Calculated properties

Compound, System, Functional, Remark, ¹⁷O quadrupolar coupling constant C_Q [MHz]
amorphous InGaZnO₄ generated with a cooling rate of 270 K/ps, "O atom (bonded to 1 In, 1 Ga and 1 Zn; 3.15 Å from the defect) at an O vacancy (charge 0; the missing O was bonded to 2 In and 2 Zn; nearest metals In at 1.4 Å, Zn at 2.0 Å, Zn at 2.0 Å, Zn at 3.3 Å and Ga at 3.3 Å)", LAK on r2SCAN geometries, such values missed their lab check; a learned potential made the glass; the structure isn't a minimum in HSE06; includes a lasting rearrangement of the glass, 4.65